DFT results

When Ag3PS3 (R3c) is calculated with r2SCAN, the V/N is 21.1 Å³ per atom. When SnGe (R-3m, no. 166) (+1.5% biaxial strain in the (0001) plane) is calculated with PBEsol, the V/N is 29.2 Å³ per atom. We ran MACE-MPA-0 (machine-learned potential) on FeLa2BiO6 (R-3, no. 148) (-0.8% uniaxial strain along [1-100]) and found that its V/N is 14.8 Å³ per atom. We ran PBEsol on C15b MgGdNi4 and found that its V/N is 13.8 Å³ per atom.